MgRh2Ga4 (P42/mnm); r²SCAN; formation energy -0.48 eV/atom
YMgNi2 (Amm2); r²SCAN; interband ε2 (3 eV) 14; interband ε2 (5 eV) 3.8
CaNi2Ga (R-3m); r²SCAN; nearest neighbours (Ni–Ga) 2.39 Å; nearest neighbours (Ca–Ni) 2.76 Å
KSn2(PO4)3 (R-3); r²SCAN; bulk over shear modulus 1.16; longitudinal sound speed 5.77 km/s; transverse sound speed 3.65 km/s; mean sound speed 4.02 km/s; Debye temperature 505 K; minimum lattice thermal conductivity 1.3 W/(m K)
YZr11 (P6/mmm); r²SCAN; reflectance (450 nm) 58 %; reflectance (550 nm) 58 %; reflectance (633 nm) 61 %; reflectance (650 nm) 61 %
Pt3Bi2S2 (I213); r²SCAN; nearest neighbours (Pt–S) 2.33 Å; nearest neighbours (Pt–Bi) 2.78 Å
Cs2GeTe4 (Pnma); r2SCAN+rVV10; formation energy -0.73 eV/atom
V4Mo3Pd (P4/mmm); r²SCAN; mean Bader charge (V) 0.78 e; mean Bader charge (Mo) -0.59 e; mean Bader charge (Pd) -1.35 e
Li2UPuN4 (I-4m2); r²SCAN; site moments (U) 0.13 μB; site moments (Pu) 3.48 μB
Rh3Pt4Zn2 (C2/m); r²SCAN; cohesive energy with spin-orbit coupling 4.61 eV/atom
Ag3Rh(PO4)2 (C2/m); r2SCAN shifted to the HSE06 gap; refractive index at long wavelengths 2.02; electronic permittivity 4.07; refractive index at 589 nm 2.08; birefringence at long wavelengths 0.039; birefringence at 589 nm 0.050; Abbe number 22
KAgNpS3 (Cmcm); r²SCAN; elastic constant (C11) 92.3 GPa; elastic constant (C12) 16.8 GPa; elastic constant (C13) 15.1 GPa; elastic constant (C22) 36.6 GPa; elastic constant (C23) 12.9 GPa; elastic constant (C33) 114 GPa
SrLa2MgCo (P4/mmm); r²SCAN; resistivity times mean free path along worst axis 31.1 ×10⁻¹⁶ Ω m²
Sr2MgSbO6 (R-3); r²SCAN; magnetic moment 0.10 μB/atom
Cs4CdNi3F12 (R-3m); r2SCAN+U; electrons per atom (filled shells, Cs 5p) 6.0; band centre from the valence band top (filled shells, Cs 5p) -5.30 eV; electrons per atom (filled shells, Cd 4d) 10; band centre from the valence band top (filled shells, Cd 4d) -5.75 eV; electrons per atom (filled shells, Ni 3d) 8.2; band centre from the valence band top (filled shells, Ni 3d) -1.61 eV
antimonselite (Sb2Se3); r2SCAN+rVV10; electron density of states mass 1.5 m_e; effective density of conduction states at 300 K 4.4e+19 per cm³; distance to the next conduction band 0.00 eV; hole mass 0.91 m_e; hole density of states mass 2.8 m_e; effective density of valence states at 300 K 1.2e+20 per cm³
CdTlSb (Pnma); r2SCAN+rVV10; reflectance (450 nm) 62 %; reflectance (550 nm) 61 %; reflectance (633 nm) 55 %; reflectance (650 nm) 54 %
Sr2NiCuSn4 (Amm2); r²SCAN; nearest neighbours (Ni–Sn) 2.53 Å; nearest neighbours (Cu–Sn) 2.56 Å; nearest neighbours (Sr–Sn) 3.43 Å; nearest neighbours (Sr–Cu) 3.46 Å
SrLaMnO4 (Cmcm); r2SCAN+U; elastic constant (C44) 79.4 GPa; elastic constant (C55) 91.7 GPa; elastic constant (C66) 81.7 GPa
ordered In0.25Ga0.75Se (P63mc); r2SCAN+rVV10; bulk modulus 31 GPa
RbI2Br (Cm); HSE; theoretical band gap 2.41 eV
Rb3ScU2Se6 (C2/m); r2SCAN+rVV10; hole mass (along b) 1.5 m_e; hole mass (along a) 1.6 m_e
Bi5Se8 (F-43m); r2SCAN+rVV10; mean Bader basin volume (Bi) 25.1 Å³; mean Bader basin volume (Se) 37.6 Å³
NaLi2Fe(CO3)(PO4) (P21); r2SCAN+U shifted to the HSE06 gap; refractive index at long wavelengths 1.63; electronic permittivity 2.65; refractive index at 589 nm 1.64; birefringence at long wavelengths 0.080; birefringence at 589 nm 0.083; Abbe number 58
N2H4·H2O (P3121); r2SCAN+rVV10; field gradient Vzz (O) -10.9 ×10²¹ V/m²; field gradient's asymmetry (O) 0.88; quadrupole coupling size (O) 6.72 MHz; highest NQR line (O) 1.81 MHz; field gradient Vzz (N) -10.2 ×10²¹ V/m²; field gradient's asymmetry (N) 0.83
TiPd3Zn (C2/c); r²SCAN; states at the Fermi level per eV per atom of its element (Ti 3d) 1.12; states at the Fermi level per eV per atom of its element (Pd 4d) 0.16; states at the Fermi level per eV per atom of its element (Zn 3d) 0.009
LiSbBr6 (C2/m), 121Sb Mössbauer spectrum; r2SCAN+rVV10; isomer shift against InSb (Sb) 2.65 mm/s; quadrupole coupling (Sb) 0.27 mm/s; field gradient Vzz (Sb) -0.62 ×10²¹ V/m²; field gradient's asymmetry (Sb) 0.44
Zr6InBi (Amm2); r²SCAN; reflectance (450 nm) 50 %; reflectance (550 nm) 54 %; reflectance (633 nm) 54 %; reflectance (650 nm) 54 %
Mg14ZnBi (P-6m2); r²SCAN; resistivity times mean free path along worst axis 17.7 ×10⁻¹⁶ Ω m²
Sr4CoSbO8 (Cmmm); r2SCAN+U; electrons per atom (filled shells, Co 3d) 6.8; band centre from the valence band top (filled shells, Co 3d) -4.66 eV; electrons per atom (filled shells, Sb 5s) 0.6; band centre from the valence band top (filled shells, Sb 5s) -8.25 eV; electrons per atom (filled shells, Sb 5p) 1.0; band centre from the valence band top (filled shells, Sb 5p) -4.83 eV
ordered ZrBr1.5Cl1.5 (P-62m); r2SCAN+rVV10; electron density of states mass 4.6 m_e; effective density of conduction states at 300 K 2.5e+20 per cm³; distance to the next conduction band 0.10 eV; hole mass 0.26 m_e; hole density of states mass 4.2 m_e; effective density of valence states at 300 K 2.2e+20 per cm³
Ba2AuNpS5 (Cmc21); r2SCAN+rVV10; electrons per atom (filled shells, Ba 5p) 6.0; band centre from the Fermi level (filled shells, Ba 5p) -12.33 eV; electrons per atom (filled shells, Au 5d) 9.5; band centre from the Fermi level (filled shells, Au 5d) -3.80 eV; electrons per atom (filled shells, Np 6d) 2.4; electrons per atom (filled shells, Np 5f) 3.9